First-principles data

A Tc dopant on a Sn site (TcSn) in cassiterite (tin dioxide) (charge +1, spin 1, about C2h symmetry, nucleus: Tc with 6 O at 1.94 to 1.99 Å, part of the defect and with the most spin) was studied in PBEsol on HSE06 geometries (remark: not checked against measurements), where its ⁹⁹Tc quadrupole coupling χ = eQV_zz/h equals 45.7 MHz.

Tc on Hf's site in monoclinic HfO2 in P21/c (charge -1, spin 1, about C1 symmetry, nucleus: Tc with 6 O at 2.00 to 2.23 Å, part of the defect and with the most spin) was studied in PBEsol on HSE06 geometries (remark: not checked against measurements), where its ⁹⁹Tc quadrupole coupling χ = eQV_zz/h equals -50.6 MHz.